Q: What does r²SCAN ΔSCF give for H_{i} in 2H-WSe2 (P6_3/mmc) (2H polytype, at the measured lattice, charge +1, atom: Se with 3 W at 2.53 to 2.55 Å, 2.6 Å from the defect) (remark: such values missed their lab check, which had only other elements)?
A: The Se 3d BE shift vs. pristine crystal is 0.46 eV, the initial-state contribution to the Se 3d core-level shift relative to the perfect crystal is 0.50 eV and the final-state relaxation contribution to the Se 3d BE shift from the perfect-lattice value is -0.04 eV.

Q: What does HSE06 ΔSCF on r²SCAN geometries give for S on Si's site next to Se on Si's site in diamond cubic Si (Fd-3m) (charge +2, atom: Se with 3 Si at 2.40 to 2.41 Å, part of the defect) (remark: such values missed their lab check, which had only other elements; one k-point can split like atoms by about 0.3 eV; less sure, as charge may have moved towards the hole)?
A: The Se 3d binding energy minus that of selenium substituting for silicon in charge state 0 is 0.58 eV.

Task: estimate the r²SCAN ΔSCF result for Se_{O} in monoclinic InGaZnO4 (P2/m) (Ga and Zn ordered in rows, charge +2, on the O site with 2 Ga at 1.90 Å and 2 Zn at 1.99 to 2.34 Å, atom: Se with 1 O at 1.84 Å, 1 Zn at 2.32 Å and 2 Ga at 2.41 to 2.42 Å, part of the defect) (remark: such values missed their lab check, which had only other elements).
Answer: Se 3d binding energy minus that of selenium substituting for oxygen in charge state 0 2.85 eV, initial-state Se 3d binding-energy shift with respect to the Se_O defect with charge 0 2.83 eV and core-hole screening contribution to the Se 3d binding-energy shift with respect to substitutional Se_O with charge 0 0.02 eV

Task: estimate the HSE06 ΔSCF on r²SCAN geometries result for Se_{O} in ZnO (charge +2, atom: Se with 1 O at 1.94 Å and 4 Zn at 2.39 to 2.61 Å, part of the defect) (remark: such values missed their lab check, which had only other elements).
Answer: Se 3d binding energy minus that of selenium substituting for oxygen in charge state 0 2.75 eV

Task: estimate the r²SCAN ΔSCF result for Se_{O} in c-In2O3 (charge +2, atom: Se with 1 O at 1.84 Å and 3 In at 2.45 to 2.69 Å, part of the defect) (remark: such values missed their lab check, which had only other elements).
Answer: Se 3d binding energy minus that of selenium substituting for oxygen in charge state 0 2.52 eV, initial-state Se 3d binding-energy shift with respect to the Se_O defect with charge 0 2.46 eV and core-hole screening contribution to the Se 3d binding-energy shift with respect to substitutional Se_O with charge 0 0.06 eV